{"formula": "Ca₄SSe₃", "sg": "Cmmm, #65", "case": "biaxial ε_∥ = -1.2%, (001) plane", "xc": "DFT-PBEsol", "E(ε) − E(0) [meV atom⁻¹]": 2.530, "avg. in-plane stress (+ = tension) [GPa]": -1.402}
{"formula": "CuAu-ordered CuInS2", "sg": "P-4m2", "case": "+1.5% biaxial strain in the (110) plane", "xc": "DFT-PBEsol", "E(ε) − E(0) [meV atom⁻¹]": 1.986, "avg. in-plane stress (+ = tension) [GPa]": 1.031}
{"formula": "Ni₂Ti", "sg": "Fd-3m, #227", "case": "[001] axis strained uniaxially by -1.6%", "xc": "EAM (force field)", "E(ε) − E(0) [meV atom⁻¹]": 1.576, "axial stress under uniaxial loading (tensile positive) [GPa]": -2.474}
{"formula": "silver cadmium iodide (Ag₂CdI₄)", "sg": "I-42m, #121", "case": "(100) in-plane biaxial strain of +2.4%, no out-of-plane cell relaxation", "xc": "GFN1-xTB (tight binding)", "E(ε) − E(0) [meV atom⁻¹]": 2.900, "avg. in-plane stress (+ = tension) [GPa]": 0.483}
{"formula": "GaAlP2", "sg": "P-4m2", "case": "+1% biaxial strain in the (001) plane", "xc": "GFN1-xTB (tight binding)", "E(ε) − E(0) [meV atom⁻¹]": 1.405, "avg. in-plane stress (+ = tension) [GPa]": 1.007}
{"formula": "wurtzite cadmium selenide", "sg": "P6₃mc, #186", "case": "(10-10) in-plane biaxial strain of +2%, no out-of-plane cell relaxation", "xc": "DFT (LDA)", "E(ε) − E(0) [meV atom⁻¹]": 8.208, "avg. in-plane stress (+ = tension) [GPa]": 2.288}
{"formula": "IO2F", "sg": "Cc", "case": "+3% biaxial strain in the (010) plane, other dimensions held", "xc": "PBEsol+D3(BJ)", "remark": "doubtful: this method may have relaxed the cell to another structure than the given one", "E(ε) − E(0) [meV atom⁻¹]": 9.291, "avg. in-plane stress (+ = tension) [GPa]": 3.217}
{"formula": "B4 zinc oxide", "case": "+5.4% [1-100]/[11-20] shear strain", "xc": "Tersoff (force field)", "E(ε) − E(0) [meV atom⁻¹]": 4.500, "shear stress [GPa]": 1.964}
{"formula": "Al₂Ru", "sg": "I4/mmm, #139", "case": "[001] axis strained uniaxially by +2.25%", "xc": "HISS", "E(ε) − E(0) [meV atom⁻¹]": 4.840, "axial stress under uniaxial loading (tensile positive) [GPa]": 5.045}
{"formula": "HZO (HfZrO₄)", "sg": "I-4m2, #119", "case": "biaxial ε_∥ = -0.75%, (001) plane", "xc": "DFT (r2SCAN)", "E(ε) − E(0) [meV atom⁻¹]": 1.516, "avg. in-plane stress (+ = tension) [GPa]": -2.163}
{"formula": "Al₄SrS₇", "sg": "C2/c, #15", "case": "[010] axis strained uniaxially by +2%", "xc": "DFT (r2SCAN)", "E(ε) − E(0) [meV atom⁻¹]": 1.813, "axial stress under uniaxial loading (tensile positive) [GPa]": 1.187}
{"formula": "Ca4Si2Se7S", "sg": "Pm", "case": "+1.6% biaxial strain in the (100) plane, other dimensions held", "xc": "vdW-DF", "E(ε) − E(0) [meV atom⁻¹]": 3.281, "avg. in-plane stress (+ = tension) [GPa]": 1.152}
{"formula": "MoCs₂O₂S₂", "sg": "C2/c, #15", "case": "biaxial ε_∥ = -3.6%, (001) plane", "xc": "DFT-PBEsol", "E(ε) − E(0) [meV atom⁻¹]": 6.998, "avg. in-plane stress (+ = tension) [GPa]": -1.176}
{"formula": "FrPtF6", "sg": "R-3m", "case": "+1% biaxial strain in the (0001) plane", "xc": "PET-MAD-S 1.6 (machine-learned potential)", "remark": "doubtful: it relaxed to a cell whose proportions differ from the given one's by over 8%", "E(ε) − E(0) [meV atom⁻¹]": 0.461, "avg. in-plane stress (+ = tension) [GPa]": 0.404}
{"formula": "Ag2HgGeSe2Te2", "sg": "Fmm2", "case": "-1.5% uniaxial strain along [100]", "xc": "SG4", "E(ε) − E(0) [meV atom⁻¹]": 0.669, "axial stress under uniaxial loading (tensile positive) [GPa]": -0.483}
{"formula": "In₂Cu₂S₃Te", "sg": "C2, #5", "case": "+3.6% [100]/[010] shear strain", "xc": "PET-MAD-S 1.6+D3(BJ) (machine-learned potential)", "E(ε) − E(0) [meV atom⁻¹]": 3.248, "shear stress [GPa]": 1.238}
{"formula": "RhCoNb₁₀", "sg": "C2/m, #12", "case": "biaxial ε_∥ = -3%, (100) plane", "xc": "PET-OMat-S (machine-learned potential)", "E(ε) − E(0) [meV atom⁻¹]": 24.09, "avg. in-plane stress (+ = tension) [GPa]": -7.821}
{"formula": "zinc-blende ZnS", "sg": "F-43m", "case": "-2% uniaxial strain along [001]", "xc": "PBEsol+U+D3(BJ)-ATM", "E(ε) − E(0) [meV atom⁻¹]": 1.307, "axial stress under uniaxial loading (tensile positive) [GPa]": -1.072}
{"formula": "AlIn₂P₂As", "sg": "I-4m2, #119", "case": "biaxial ε_∥ = +0.8%, (001) plane", "xc": "GFN1-xTB (tight binding)", "E(ε) − E(0) [meV atom⁻¹]": 0.670, "avg. in-plane stress (+ = tension) [GPa]": 0.540}
{"formula": "layered hexagonal MoMgN₂", "case": "uniaxial [0001] strain of +2%, laterally clamped", "xc": "BEEF-vdW", "E(ε) − E(0) [meV atom⁻¹]": 5.900, "axial stress under uniaxial loading (tensile positive) [GPa]": 9.725}
{"formula": "9R-barium ruthenate", "case": "+3.6% [1-100]/[11-20] shear strain", "xc": "PET-OMat-S (machine-learned potential)", "E(ε) − E(0) [meV atom⁻¹]": 2.617, "shear stress [GPa]": 1.671}
{"formula": "A-lanthana", "case": "uniaxial [1-100] strain of +2%, laterally clamped", "xc": "DFT (r2SCAN)", "E(ε) − E(0) [meV atom⁻¹]": 3.891, "axial stress under uniaxial loading (tensile positive) [GPa]": 4.037}
{"formula": "Sn₅GeSi₄C₂", "sg": "Cm, #8", "case": "(001) in-plane biaxial strain of +2%, no out-of-plane cell relaxation", "xc": "DFT-PBEsol", "E(ε) − E(0) [meV atom⁻¹]": 9.993, "avg. in-plane stress (+ = tension) [GPa]": 3.545}
{"formula": "Al₅P₂As₃", "sg": "I-4m2, #119", "case": "biaxial ε_∥ = -1%, (110) plane", "xc": "PET-MAD-S 1.6 (machine-learned potential)", "E(ε) − E(0) [meV atom⁻¹]": 1.521, "avg. in-plane stress (+ = tension) [GPa]": -1.141}